Simulation summary

Compound, Symmetry, Functional, Unscreened Drude plasma energy [eV], "Minimum principal-axis bare plasma energy ħω_p,min [eV]", Energy of the lowest plasmon mode [eV], −ε1/ε2 at 633 nm, Solar absorptance at zero transmittance [%], VLT (10 nm film) [%]
trigonal manganese copper antimonide MnCuSb2, "P-3m1, No. 164", DFT (r2SCAN), 4.75, 4.22, 15.77, 0.51, 33, 19